DFT results

1. RbCu2VS4 (Ama2), Dy on Cu's site, site 4b at 0.25 0.4 0.25: r2SCAN with HSE06 band edges (remark: further charges may be stable) number of unpaired non-4f electrons (q = 0) 2